Calculations on a hydrogen interstitial defect in molybdenum disilicide (I4/mmm) with r2SCAN + defect scattering theory (remark: not checked against measurements; only the initial slope, as a whole at.% may add far less; may not be converged with the cell's size) yield a direction-averaged residual resistivity per atomic percent in the dilute limit of 12.7 μΩ cm per at.%, a specific residual resistivity along the a axis (dilute limit) of 14.1 μΩ cm per at.% and a c-axis residual resistivity per atomic percent in the dilute limit of 9.81 μΩ cm per at.%.
Calculations on the gas-phase dissociation GeMe2(NH2)2 → GeMe(NH2)2 + CH3 with r2SCAN-D4//ωB97X-D3(BJ) (remark: not checked against measurements) yield a ΔE_diss(0 K) of 3.00 eV.
Calculations on an O atom (bonded to 1 In, 1 Ga and 1 Zn; to 1 In, 1 Ga and 2 Zn without the defect; 2.98 Å from the defect) at an O vacancy (charge +2; the missing O was bonded to 1 In and 3 Zn; nearest metals Zn at 2.2 Å, In at 2.2 Å, Zn at 2.4 Å, Zn at 2.5 Å and Zn at 3.3 Å) in amorphous InGaZnO4 with HSE06 on r2SCAN geometries (remark: such values missed their lab check; a learned potential made the glass) yield an oxygen-17 quadrupolar coupling C_Q of 5.60 MHz.
Calculations on the CH3CNC* + O* → CH2CNC* + OH* step on the (0001) surface of Ru with r2SCAN+rVV10//rev-vdW-DF2 (remark: not checked against measurements) yield an energy of reaction with all species adsorbed separately of 0.55 eV.
With r2SCAN+rVV10//rev-vdW-DF2, we obtain for the reaction Rh(chd)* + O* → Rh* + cyclo[CH(O)CH2CH2CHCHCH]* on Rh(111) (chd: 1,3-cyclohexadiene) (remark: the same calculation in rev-vdW-DF2 missed its lab check; the saddle is only one stage's, and another may be higher; DFT didn't follow the whole path; the slab's lower magnetic state isn't used) an activation energy relative to the separately adsorbed reactants of 1.75 eV.
With HSE06 on r2SCAN geometries, we obtain for Ni dissolved interstitially in amorphous silicon nitride SiN:H with 20% H (charge +1, mean over cells) (remark: not checked against measurements; the glass is a bond-switching model) a diffusion barrier for 10 Å of travel starting at the global-minimum site of 1.49 eV.
With GGA-PBEsol, we obtain for the band of the bend of OH bonded to Si (the lower in wavenumber of 2 such; one mode per cell) at the reacting site before the step Mo(CO)6 → Mo(CO)5* + CO on (101)-oriented alpha-cristobalite SiO2 with 4.9 Q3 Si-OH surface sites per nm² (1.6 nm² cell) (remark: such values missed their lab check in r2SCAN+rVV10) a harmonic vibrational wavenumber ν̃ of 921 cm^-1.
Calculations on perovskite-phase SrTiO3 with Ca occupying 5 of the Sr sites in 8 formula units (one quasi-random cell, stress-free, space group Pm, pseudocubic axes a ≤ b ≤ c) with PBEsol on r2SCAN+rVV10 geometries (remark: not checked against measurements) yield an average titanium Born charge along a of 7.00 e, an average Z*_bb(Ti) of 6.74 e, a Born effective charge along c averaged over all Ti ions of 6.88 e, an average oxygen Born charge along a of -3.15 e, an average Z*_bb(O) of -3.08 e and a Born effective charge along c averaged over all O ions of -3.13 e.